Compound  Symmetry  Method  Remark  ΔHf [eV/atom]
monoclinic Pb7SnS6Se2  C2/m  rSCAN  doubtful: it includes the strain energy of another functional's geometry  -0.65
hexagonal rubidium cobalt oxide (RbCoO2)  P6_3/mmc  RPA@r2SCAN  doubtful: it includes the strain energy of another functional's geometry  -1.24
rhombohedral HgMg4S2Te3  R3m  PET-OMAD-S (machine-learned potential)  -  -0.86
cubic TiPt2Al intermetallic  Fm-3m  BEEF-vdW  -  -0.90
Zr8NiRuGa2  P422  r²SCAN  -  -0.43
orthorhombic MgZnLa2In2 intermetallic  Immm  HSE06  -  -0.44
rhombohedral Ti3MoSi4C8  R3m  MS1  doubtful: it includes the strain energy of another functional's geometry  0.02
monoclinic Cu2ZnSnSe3Te  Cm  r²SCAN  doubtful: it includes the strain energy of another functional's geometry  -0.41
monoclinic In3Ga2As2Sb3  Cm  PET-OMAD-S (machine-learned potential)  -  -0.13
trigonal Hg6STe5  P3m1  SCAN+rVV10  -  -0.12
tetragonal HfPd2Cu intermetallic  P4/mmm  PET-MAD-S 1.6 (machine-learned potential)  -  -0.59
Sn2H2Cl4  P21/c  r2SCAN+D3(BJ)  -  -0.68